Calculated properties

We ran vdW-DF-cx on TiBiRu2O6 (space group R3) (ε_biax = +1% in the (11-20) plane) and found that its DOS within ~0.2 eV of EF is 0.529 states/eV per atom, its spin polarisation near the Fermi level is -51.15 % and its largest on-site spin moment is 0.443 μ_B.

When Fe4PtNi5 (space group P2/m) is calculated with PBEsol, the DOS within ~0.2 eV of EF is 0.782 states/eV per atom, the spin polarisation near the Fermi level is -48.01 % and the largest on-site spin moment is 2.720 μ_B.